Calculated properties

We ran r2SCAN+rVV10 shifted to the HSE06 gap on Rb3CaGe2Cl9 in P-3m1 and found that its photon energy hν at the 1 per micron onset of direct absorption is 3.34 eV, its theoretical absorption onset relative to the band gap is 0.08 eV, its photon energy hν at the 10 per micron onset of direct absorption is 3.62 eV, its direct contribution to the absorption coefficient at 589 nm is 0.00 per μm and its ideal solar conversion efficiency of a 0.5 micron thick PV cell without phonon-assisted absorption is 2.1 %.
We ran r2SCAN+U shifted to the HSE06 gap on BaMnUO6 in P312 and found that its photon energy hν at the 1 per micron onset of direct absorption is 3.65 eV, its theoretical absorption onset relative to the band gap is 0.08 eV, its photon energy hν at the 10 per micron onset of direct absorption is 4.44 eV, its direct contribution to the absorption coefficient at 589 nm is 0.00 per μm and its ideal solar conversion efficiency of a 0.5 micron thick PV cell without phonon-assisted absorption is 0.7 %.
We ran r2SCAN shifted to the HSE06 gap on tetragonal spinel Zn2GeO4 and found that its photon energy hν at the 1 per micron onset of direct absorption is 4.48 eV, its theoretical absorption onset relative to the band gap is 0.74 eV, its photon energy hν at the 10 per micron onset of direct absorption is 5.13 eV, its direct contribution to the absorption coefficient at 589 nm is 0.00 per μm and its ideal solar conversion efficiency of a 0.5 micron thick PV cell without phonon-assisted absorption is 0.0 %.
We ran r2SCAN+rVV10 shifted to the HSE06 gap on C18H16Ge in C2/c and found that its photon energy hν at the 1 per micron onset of direct absorption is 4.45 eV, its theoretical absorption onset relative to the band gap is 0.02 eV, its photon energy hν at the 10 per micron onset of direct absorption is 4.45 eV, its direct contribution to the absorption coefficient at 589 nm is 0.00 per μm and its ideal solar conversion efficiency of a 0.5 micron thick PV cell without phonon-assisted absorption is 0.0 %.
We ran r2SCAN+U+rVV10 shifted to the HSE06 gap on Na2PbMnBr6 in R3 and found that its photon energy hν at the 1 per micron onset of direct absorption is 4.33 eV, its theoretical absorption onset relative to the band gap is 0.13 eV, its photon energy hν at the 10 per micron onset of direct absorption is 4.53 eV, its direct contribution to the absorption coefficient at 589 nm is 0.00 per μm and its ideal solar conversion efficiency of a 0.5 micron thick PV cell without phonon-assisted absorption is 0.0 %.
We ran r2SCAN shifted to the HSE06 gap on Cd2ScPaO6 in R3 and found that its photon energy hν at the 1 per micron onset of direct absorption is 4.60 eV, its theoretical absorption onset relative to the band gap is 0.47 eV, its photon energy hν at the 10 per micron onset of direct absorption is 5.18 eV, its direct contribution to the absorption coefficient at 589 nm is 0.00 per μm and its ideal solar conversion efficiency of a 0.5 micron thick PV cell without phonon-assisted absorption is 0.0 %.
We ran r2SCAN+rVV10 shifted to the HSE06 gap on PdC4N2H6Br2 in P21/c and found that its photon energy hν at the 1 per micron onset of direct absorption is 3.63 eV, its theoretical absorption onset relative to the band gap is 0.01 eV, its photon energy hν at the 10 per micron onset of direct absorption is 3.94 eV, its direct contribution to the absorption coefficient at 589 nm is 0.00 per μm and its ideal solar conversion efficiency of a 0.5 micron thick PV cell without phonon-assisted absorption is 0.6 %.
We ran r2SCAN+rVV10 shifted to the HSE06 gap on TlSr2YBr8 in P2/m and found that its photon energy hν at the 1 per micron onset of direct absorption is 4.47 eV, its theoretical absorption onset relative to the band gap is 0.13 eV, its photon energy hν at the 10 per micron onset of direct absorption is 5.46 eV, its direct contribution to the absorption coefficient at 589 nm is 0.00 per μm and its ideal solar conversion efficiency of a 0.5 micron thick PV cell without phonon-assisted absorption is 0.0 %.
We ran r2SCAN shifted to the HSE06 gap+SOC on CsTl2SbBr6 in R3 and found that its photon energy hν at the 1 per micron onset of direct absorption is 3.21 eV, its theoretical absorption onset relative to the band gap is 0.04 eV, its photon energy hν at the 10 per micron onset of direct absorption is 3.40 eV, its direct contribution to the absorption coefficient at 589 nm is 0.00 per μm and its ideal solar conversion efficiency of a 0.5 micron thick PV cell without phonon-assisted absorption is 2.7 %.
When MnInVF6 in C2 is calculated with r2SCAN+U shifted to the HSE06 gap, the photon energy hν at the 1 per micron onset of direct absorption is 3.15 eV, the theoretical absorption onset relative to the band gap is 0.05 eV, the photon energy hν at the 10 per micron onset of direct absorption is 5.26 eV, the direct contribution to the absorption coefficient at 589 nm is 0.00 per μm and the ideal solar conversion efficiency of a 0.5 micron thick PV cell without phonon-assisted absorption is 2.5 %.
When C16H13NO7Zn in P-1 is calculated with r2SCAN+rVV10 shifted to the HSE06 gap, the photon energy hν at the 1 per micron onset of direct absorption is 3.66 eV, the theoretical absorption onset relative to the band gap is 0.07 eV, the photon energy hν at the 10 per micron onset of direct absorption is 3.93 eV, the direct contribution to the absorption coefficient at 589 nm is 0.00 per μm and the ideal solar conversion efficiency of a 0.5 micron thick PV cell without phonon-assisted absorption is 0.6 %.
When ZnSn(SO4)2 in R-3 is calculated with r2SCAN shifted to the HSE06 gap, the photon energy hν at the 1 per micron onset of direct absorption is 6.15 eV, the theoretical absorption onset relative to the band gap is 0.56 eV, the photon energy hν at the 10 per micron onset of direct absorption is 6.29 eV, the direct contribution to the absorption coefficient at 589 nm is 0.00 per μm and the ideal solar conversion efficiency of a 0.5 micron thick PV cell without phonon-assisted absorption is 0.0 %.
We ran r2SCAN shifted to the HSE06 gap on AgSCN in C2/c and found that its photon energy hν at the 1 per micron onset of direct absorption is 3.76 eV, its theoretical absorption onset relative to the band gap is 0.30 eV, its photon energy hν at the 10 per micron onset of direct absorption is 4.07 eV, its direct contribution to the absorption coefficient at 589 nm is 0.00 per μm and its ideal solar conversion efficiency of a 0.5 micron thick PV cell without phonon-assisted absorption is 0.3 %.
We ran r2SCAN shifted to the HSE06 gap on NaCa3RuO6 in R-3c and found that its photon energy hν at the 1 per micron onset of direct absorption is 2.86 eV, its theoretical absorption onset relative to the band gap is 0.03 eV, its photon energy hν at the 10 per micron onset of direct absorption is 2.99 eV, its direct contribution to the absorption coefficient at 589 nm is 0.00 per μm and its ideal solar conversion efficiency of a 0.5 micron thick PV cell without phonon-assisted absorption is 5.7 %.
We ran r2SCAN shifted to the HSE06 gap on K3CaCd2F9 in P-3m1 and found that its photon energy hν at the 1 per micron onset of direct absorption is 6.96 eV, its theoretical absorption onset relative to the band gap is 0.76 eV, its photon energy hν at the 10 per micron onset of direct absorption is 7.71 eV, its direct contribution to the absorption coefficient at 589 nm is 0.00 per μm and its ideal solar conversion efficiency of a 0.5 micron thick PV cell without phonon-assisted absorption is 0.0 %.
We ran r2SCAN+U shifted to the HSE06 gap on MnTa2O6 in P42/mnm and found that its photon energy hν at the 1 per micron onset of direct absorption is 3.46 eV, its theoretical absorption onset relative to the band gap is 0.24 eV, its photon energy hν at the 10 per micron onset of direct absorption is 3.82 eV, its direct contribution to the absorption coefficient at 589 nm is 0.00 per μm and its ideal solar conversion efficiency of a 0.5 micron thick PV cell without phonon-assisted absorption is 1.4 %.
We ran r2SCAN+rVV10 shifted to the HSE06 gap on TlCdCl3 in Pnma and found that its photon energy hν at the 1 per micron onset of direct absorption is 4.45 eV, its theoretical absorption onset relative to the band gap is 0.44 eV, its photon energy hν at the 10 per micron onset of direct absorption is 5.00 eV, its direct contribution to the absorption coefficient at 589 nm is 0.00 per μm and its ideal solar conversion efficiency of a 0.5 micron thick PV cell without phonon-assisted absorption is 0.0 %.
When K5TcO4Cl2 in Amm2 is calculated with r2SCAN shifted to the HSE06 gap, the photon energy hν at the 1 per micron onset of direct absorption is 2.80 eV, the theoretical absorption onset relative to the band gap is 0.01 eV, the photon energy hν at the 10 per micron onset of direct absorption is 5.85 eV, the direct contribution to the absorption coefficient at 589 nm is 0.00 per μm and the ideal solar conversion efficiency of a 0.5 micron thick PV cell without phonon-assisted absorption is 6.4 %.
When Rb3ScCr2S6 in C2/m is calculated with r2SCAN shifted to the HSE06 gap, the photon energy hν at the 1 per micron onset of direct absorption is 2.84 eV, the theoretical absorption onset relative to the band gap is 0.26 eV, the photon energy hν at the 10 per micron onset of direct absorption is 2.97 eV, the direct contribution to the absorption coefficient at 589 nm is 0.00 per μm and the ideal solar conversion efficiency of a 0.5 micron thick PV cell without phonon-assisted absorption is 6.0 %.
We ran r2SCAN+rVV10 shifted to the HSE06 gap on C14H9ClN2O2 in P21 and found that its photon energy hν at the 1 per micron onset of direct absorption is 3.88 eV, its theoretical absorption onset relative to the band gap is 0.06 eV, its photon energy hν at the 10 per micron onset of direct absorption is 3.89 eV, its direct contribution to the absorption coefficient at 589 nm is 0.00 per μm and its ideal solar conversion efficiency of a 0.5 micron thick PV cell without phonon-assisted absorption is 0.1 %.
When C6H16N6O6 in P21/c is calculated with r2SCAN+rVV10 shifted to the HSE06 gap, the photon energy hν at the 1 per micron onset of direct absorption is 4.81 eV, the theoretical absorption onset relative to the band gap is 0.60 eV, the photon energy hν at the 10 per micron onset of direct absorption is 4.89 eV, the direct contribution to the absorption coefficient at 589 nm is 0.00 per μm and the ideal solar conversion efficiency of a 0.5 micron thick PV cell without phonon-assisted absorption is 0.0 %.
We ran r2SCAN shifted to the HSE06 gap on KNaNbOF5 in P4/nmm and found that its photon energy hν at the 1 per micron onset of direct absorption is 6.62 eV, its theoretical absorption onset relative to the band gap is 0.12 eV, its photon energy hν at the 10 per micron onset of direct absorption is 7.89 eV, its direct contribution to the absorption coefficient at 589 nm is 0.00 per μm and its ideal solar conversion efficiency of a 0.5 micron thick PV cell without phonon-assisted absorption is 0.0 %.
When VOF3 in Cm is calculated with r2SCAN+rVV10 shifted to the HSE06 gap, the photon energy hν at the 1 per micron onset of direct absorption is 4.97 eV, the theoretical absorption onset relative to the band gap is 0.02 eV, the photon energy hν at the 10 per micron onset of direct absorption is 5.42 eV, the direct contribution to the absorption coefficient at 589 nm is 0.00 per μm and the ideal solar conversion efficiency of a 0.5 micron thick PV cell without phonon-assisted absorption is 0.0 %.
We ran r2SCAN shifted to the HSE06 gap on Rb2Cu3F8 in C2/m and found that its photon energy hν at the 1 per micron onset of direct absorption is 5.27 eV, its theoretical absorption onset relative to the band gap is 0.80 eV, its photon energy hν at the 10 per micron onset of direct absorption is 5.47 eV, its direct contribution to the absorption coefficient at 589 nm is 0.00 per μm and its ideal solar conversion efficiency of a 0.5 micron thick PV cell without phonon-assisted absorption is 0.0 %.
We ran r2SCAN shifted to the HSE06 gap on BaPdO3 in C2/m and found that its photon energy hν at the 1 per micron onset of direct absorption is 3.67 eV, its theoretical absorption onset relative to the band gap is 0.46 eV, its photon energy hν at the 10 per micron onset of direct absorption is 3.94 eV, its direct contribution to the absorption coefficient at 589 nm is 0.00 per μm and its ideal solar conversion efficiency of a 0.5 micron thick PV cell without phonon-assisted absorption is 0.7 %.
We ran r2SCAN shifted to the HSE06 gap on CaCe(BO3)2 in R-3 and found that its photon energy hν at the 1 per micron onset of direct absorption is 3.67 eV, its theoretical absorption onset relative to the band gap is 0.02 eV, its photon energy hν at the 10 per micron onset of direct absorption is 3.97 eV, its direct contribution to the absorption coefficient at 589 nm is 0.00 per μm and its ideal solar conversion efficiency of a 0.5 micron thick PV cell without phonon-assisted absorption is 0.7 %.
We ran r2SCAN+rVV10 shifted to the HSE06 gap on C16H30N2NiO10 in P-1 and found that its photon energy hν at the 1 per micron onset of direct absorption is 4.94 eV, its theoretical absorption onset relative to the band gap is 0.27 eV, its photon energy hν at the 10 per micron onset of direct absorption is 5.53 eV, its direct contribution to the absorption coefficient at 589 nm is 0.00 per μm and its ideal solar conversion efficiency of a 0.5 micron thick PV cell without phonon-assisted absorption is 0.0 %.
When CsZr2(AsO4)3 in R-3c is calculated with r2SCAN shifted to the HSE06 gap, the photon energy hν at the 1 per micron onset of direct absorption is 6.67 eV, the theoretical absorption onset relative to the band gap is 0.06 eV, the photon energy hν at the 10 per micron onset of direct absorption is 6.75 eV, the direct contribution to the absorption coefficient at 589 nm is 0.00 per μm and the ideal solar conversion efficiency of a 0.5 micron thick PV cell without phonon-assisted absorption is 0.0 %.
When Li2NdGdF8 in I-4 is calculated with r2SCAN shifted to the HSE06 gap (remark: 4f levels left out), the photon energy hν at the 1 per micron onset of direct absorption is 9.97 eV, the theoretical absorption onset relative to the band gap is 0.01 eV, the photon energy hν at the 10 per micron onset of direct absorption is 11.50 eV, the direct contribution to the absorption coefficient at 589 nm is 0.00 per μm and the ideal solar conversion efficiency of a 0.5 micron thick PV cell without phonon-assisted absorption is 0.0 %.
We ran r2SCAN+U shifted to the HSE06 gap on NaMnAlF6 in P-31c and found that its photon energy hν at the 1 per micron onset of direct absorption is 7.80 eV, its theoretical absorption onset relative to the band gap is 1.32 eV, its photon energy hν at the 10 per micron onset of direct absorption is 9.52 eV, its direct contribution to the absorption coefficient at 589 nm is 0.00 per μm and its ideal solar conversion efficiency of a 0.5 micron thick PV cell without phonon-assisted absorption is 0.0 %.
When C6H8N4O6S2 in C2/c is calculated with r2SCAN+rVV10 shifted to the HSE06 gap, the photon energy hν at the 1 per micron onset of direct absorption is 4.96 eV, the theoretical absorption onset relative to the band gap is 0.14 eV, the photon energy hν at the 10 per micron onset of direct absorption is 5.49 eV, the direct contribution to the absorption coefficient at 589 nm is 0.00 per μm and the ideal solar conversion efficiency of a 0.5 micron thick PV cell without phonon-assisted absorption is 0.0 %.
When CaSi2B2O8 in P-1 is calculated with r2SCAN shifted to the HSE06 gap, the photon energy hν at the 1 per micron onset of direct absorption is 8.64 eV, the theoretical absorption onset relative to the band gap is 0.62 eV, the photon energy hν at the 10 per micron onset of direct absorption is 9.18 eV, the direct contribution to the absorption coefficient at 589 nm is 0.00 per μm and the ideal solar conversion efficiency of a 0.5 micron thick PV cell without phonon-assisted absorption is 0.0 %.